r2SCAN+rVV10 run on InGaHf2Se6 [P3m1], element: Se finished: energy of a vacancy of Se in a face = 1.23 eV